According to PET-OMat-S (machine-learned potential), NaCu₂Ag₃Cl₆ in No. 5 has an elastic Debye temperature of 129.1 K.

According to PET-OMat-S (machine-learned potential), Sc₂SeS in No. 166 (remark: without LO-TO splitting) has a top optical phonon of 337 cm-1.

According to r2SCAN+D3(BJ), PoSe2 in C2/m has a lattice constant a of 7.011 Å, a lattice constant b of 4.053 Å, a lattice constant c of 12.66 Å, a density of 6.891 g/cm³, a mean distance to the nearest neighbour of 2.882 Å and a mean distance from Po to its 6 nearest neighbours of 2.882 Å.

According to DFT (r2SCAN), HgZn2S3 in R3m has a hole mass (harmonic mean over directions) of 0.415 m_e.

According to DFT (r2SCAN), HfZr₂Pt₃In₃ in No. 38 has a density of 12.24 g/cm³, a mean distance to the nearest neighbour of 2.785 Å, a lattice constant a of 3.649 Å, a lattice constant b of 12.86 Å, a lattice constant c of 7.464 Å and a mean distance from the In site to its 4 nearest neighbours of 2.730 Å.

At the DFT (r2SCAN) level, VPd₂Ni in No. 123 (lattice fixed to that of VPd₂Au) shows a largest spin moment on one atom of 1.877 μB.

According to DFT-PBEsol, Nb₄CN₃ in No. 35 has a density of states within about 0.2 eV of the Fermi level of 0.395 states/eV per atom, a shear modulus (Hill average) of 200.5 GPa, a Young's modulus (Hill average) of 498.7 GPa, a Poisson's ratio (Hill average) of 0.244, a longitudinal speed of sound in a polycrystal of 8.499 km/s and a transverse speed of sound in a polycrystal of 4.947 km/s.

At the DFT-PBEsol level, Sc₂SiTe in No. 166 (remark: doubtful: it relaxed to a cell whose proportions differ from the given one's by over 8%) shows a volume of 22 Å³/atom.